Computed values

At the r2SCAN meta-GGA level, B migration by the interstitial mechanism in V2N in P-31m (at the highest saddle for diffusion within the (001) plane, B next to 6 V) shows a d_min(B-V) of 1.86 angstrom, a B offset from the nearest ideal V position of 1.36 angstrom and a jump length of B of 2.82 angstrom.